Calculated properties

- one added water molecule (whole or as two hydroxyls) in amorphous In-Ga-Zn oxide (In:Ga:Zn = 4:1:1), at a site beside a void where it rests at charge 0 as two hydroxyls, with O bonded to In at 2.25 Å, In at 2.28 Å, In at 2.46 Å, and O bonded to In at 2.30 Å, In at 2.36 Å, In at 2.43 Å, In at 2.55 Å, Fermi level at the conduction band minimum, against water vapour: HISS (remark: a learned potential made the glass; not checked against measurements, and a related check on crystals missed; without dispersion; one site in one model) defect formation energy, q = 0 -1.88 eV
- CCHCHCCC adsorbate on Ru(10-11): optB88-vdW//rev-vdW-DF2 (remark: the same calculation in rev-vdW-DF2 missed its lab check) reaction energy of formation from gaseous CH4 and gaseous H2 5.56 eV
- low-density a-InGaZnO4 (5.53 g/cm³) with interstitial Cl, at a site where it rests at charge -1 as a chloride ion, with Cl bonded to In at 2.55 Å, In at 2.71 Å, Fermi level at the conduction band minimum, against ½Cl2: HSE06 (remark: a learned potential made the glass; not checked against measurements; one site in one model) defect formation energy, q = -1 -1.19 eV
- CH3N(CH)NH2 adsorbate on Rh(111): RPBE//rev-vdW-DF2 (remark: the same calculation in rev-vdW-DF2 missed its lab check) E_f [CH4(g)/NH3(g)/H2(g) reference] 4.23 eV
- cyclo[C(CH2CH3)CHCH(O)CHCHCH] adsorbed on Mo(111): optB88-vdW//rev-vdW-DF2 (remark: the same calculation in rev-vdW-DF2 missed its lab check) E_f [CH4(g)/H2O(g)/H2(g) reference] 5.27 eV
- single N-for-O substitution in an amorphous oxide with cation composition In:Ga:Zn = 10:1:1, at an O site originally bonded to In at 2.08 Å, Zn at 2.09 Å, In at 2.11 Å, In at 2.52 Å, Fermi level at the conduction band minimum, against ½N2 and ½O2: r2SCAN (remark: a learned potential made the glass; not checked against measurements, and a related check on crystals missed; one site in one model; may include the glass's own relaxation) defect formation energy, q = +1 4.80 eV, defect formation energy, q = -1 4.39 eV
- fluorine interstitial (F_i) in a-In-Ga-Zn-O with In:Ga:Zn = 1:1:2, mean over sites, Fermi level at the conduction band minimum, against ½F2: HSE06 (remark: a learned potential made the glass; not checked against measurements) defect formation energy, q = -1 -3.16 eV
- single F-for-O substitution in an amorphous oxide with cation composition In:Ga:Zn = 4:2:3, mean over sites, Fermi level at the conduction band minimum, against ½F2 and ½O2: HISS (remark: a learned potential made the glass; not checked against measurements; some of its traps are shallow in r2SCAN, and may ionise in a larger cell) defect formation energy, q = -1 0.30 eV
- CHCHCCHCH on Al-terminated θ-CuAl2(001): optB88-vdW//rev-vdW-DF2 (remark: the same calculation in rev-vdW-DF2 missed its lab check) reaction energy of formation from gaseous CH4 and gaseous H2 5.11 eV
- SiN(C(CH3)(NCH3))(CH3) surface species on iridium (111): r2SCAN+rVV10//rev-vdW-DF2 (remark: the same calculation in rev-vdW-DF2 missed its lab check) E_f (vs. CH4(g), NH3(g), SiH4(g), H2(g)) 1.56 eV
- near-interfacial V_O in an amorphous HfO2/In2O3 bilayer, both layers amorphous, 5.5 Å into the amorphous HfO2 from interface 2, at a site bonded to 4 Hf, Fermi level at the VBM of amorphous In2O3, against O2 molecules: HSE06 (remark: one site in one model; a lower structure may be missing; not checked against measurements) formation energy (q = +2) -2.16 eV
- CCHCHCHCHC* on Si-terminated Mo5Si3(110): optB88-vdW//rev-vdW-DF2 (remark: the same calculation in rev-vdW-DF2 missed its lab check) reaction energy of formation from gaseous CH4 and gaseous H2 6.63 eV
- interstitial H near the interface of Hf0.5Zr0.5O2/SiO2 on Si(001), 2.8 Å into the amorphous SiO2 from interface 3, the second interface of SiO2 with Hf0.5Zr0.5O2, bonded to 1 O at charge +1, bonded to 1 Si at charge -1, Fermi level at the VBM of Si, against H2 molecules: HSE06 (remark: one site in one model; not checked against measurements) formation energy (q = +1) -0.12 eV
- nitrogen substituting for oxygen in amorphous indium zinc oxide with In:Zn = 1:5, at an O site originally bonded to Zn at 1.90 Å, Zn at 1.91 Å, Zn at 1.92 Å, In at 2.30 Å, Fermi level at the conduction band minimum, against ½N2 and ½O2: HSE06 (remark: a learned potential made the glass; not checked against measurements, and a related check on crystals missed; one site in one model; may include the glass's own relaxation) defect formation energy, q = +1 5.73 eV, defect formation energy, q = -1 3.98 eV
- adsorbed SiHCH3 on the silicon-terminated (210) surface of TiSi (indexed with b < c < a): r2SCAN+rVV10//rev-vdW-DF2 (remark: the same calculation in rev-vdW-DF2 missed its lab check) E_f [CH4(g)/SiH4(g)/H2(g) reference] -0.43 eV
- interstitial H near the interface of Si0.75Ge0.25 strained to Si(001), 4.1 Å into the Si from interface 1, bonded to 2 Si at charge +1, bonded to 1 Si at charge -1, Fermi level at the VBM of Si0.75Ge0.25, against H2 molecules: HSE06 (remark: one site in one model; not checked against measurements) formation energy (q = 0) 1.78 eV, formation energy (q = -1) 2.17 eV
- CH2CCH adsorbate on Cu(111): r2SCAN+rVV10//rev-vdW-DF2 (remark: the same calculation in rev-vdW-DF2 missed its lab check) reaction energy of formation from gaseous CH4 and gaseous H2 4.54 eV
- Rh(CH2CHCH2)2(CH2CHCH) on MnP-type RhSi(011), Si-terminated, in the b < a < c axis setting: RPBE//rev-vdW-DF2 (remark: the same calculation in rev-vdW-DF2 missed its lab check) formation energy with Rh(s), CH4(g) and H2(g) as reference states 11.15 eV
- Ta vacancy in amorphous Ta50C25N25, mean over sites: PBEsol on r2SCAN geometries (remark: not checked against measurements; a learned potential made the glass; sites were chosen for an easy hop of the host's atom) formation energy under Ta-rich conditions (μ_Ta set to bulk Ta) 3.18 eV
- CH3NHCH* on Si-terminated CoSi2(111): r2SCAN+rVV10//rev-vdW-DF2 (remark: the same calculation in rev-vdW-DF2 missed its lab check) E_f [CH4(g)/NH3(g)/H2(g) reference] 2.01 eV
- cyclo[CCCHCHCCCHCH] adsorbed on Al/Ir-terminated IrAl(110): rev-vdW-DF2 (remark: this method missed its lab check) reaction energy of formation from gaseous CH4 and gaseous H2 9.98 eV
- an O vacancy near the interface of amorphous SiO2 on amorphous InGaZnO4 (model 2), 4.4 Å into the amorphous SiO2 from interface 1, at a site bonded to 2 Si, Fermi level at the VBM of amorphous InGaZnO4, against O2 molecules: r2SCAN (remark: one site in one model; a nearby site is lower; a lower state of another sort isn't counted; not converged with the cell's size; not checked against measurements) formation energy (q = +2) 3.93 eV
- NH adsorbed on Si-terminated ZrSi2(021) (axes c < a < b): RPBE//rev-vdW-DF2 (remark: the same calculation in rev-vdW-DF2 missed its lab check) reaction energy of formation from gaseous NH3 and gaseous H2 -0.49 eV
- Cl on O's site in amorphous In-Ga-Zn oxide (In:Ga:Zn = 1:3:2), at an O site originally bonded to Ga at 1.84 Å, Zn at 1.98 Å, Ga at 2.01 Å, Zn at 2.16 Å, Fermi level at the conduction band minimum, against ½Cl2 and ½O2: HSE06 (remark: a learned potential made the glass; not checked against measurements; one site in one model; a lower form of another sort isn't counted) defect formation energy, q = +1 3.11 eV